palladium monoselenide (space group #194) was studied in r2SCAN, where its theoretical band gap Eg equals 0.00 eV. As measured, PdSe (B34, P42/m) has a band gap of 0.2 eV (polycrystal, thermal gap, n-type).

Ga substituting for Sn (next to 3 S and 3 Se) in Sn2GeS2Se4 (space group P3m1) (1 in 8) was studied in MS1 (remark: doubtful: it includes the strain energy of another functional's geometry), where its substitution energy E_sub equals 0.63 eV.

A thin film exposing the (010) face of Ga₂PSb (film thickness ca. 7 Å, Miller–Bravais indices {11-20} in the hexagonal parent, Al substitution at the outermost Ga positions) was studied in HSE06 (remark: doubtful: this k-mesh is coarse for a metal), where its work function φ equals 4.43 eV.

a Hf₅N₄(100) slab (space group #87) (10.6 Å thick film) was studied in HSE06, where its work function φ equals 2.73 eV.

TiBiSe₂ (space group #187) was studied in HSE06, where its total magnetic moment per atom equals 0.22 μ_B/atom.

Ni₇Li₃Cu₂ (space group #25) was studied in r2SCAN, where its crystal density equals 7.087 g/cc, its mean NN distance equals 2.420 angstrom, its lattice constant a equals 2.452 angstrom, its b equals 7.434 angstrom, its lattice parameter c equals 7.181 angstrom and its mean Cu–neighbor distance (12 nearest neighbors) equals 2.507 angstrom.

Within r2SCAN, Sn substituting for Ti (site 2 of 2) in Ti4MnSe8 (space group R-3m) (1 in 16) is found to have a highest spin magnetic moment among all atomic sites of 4.474 μ_B.

Within PBEsol, indium incorporated on the mercury sublattice (site 1 of 3) in MgHg₃Zn₂Te₆ (space group #156) (substitution level 1/9) (remark: doubtful) is found to have a substitution energy E_sub of 0.21 eV.